Computed values

W3Rh5 (Amm2), at 3 GPa / r2SCAN / largest W–ligand distance in the first coordination shell: 2.799 angstrom / (V − V0)/V0: -0.942 %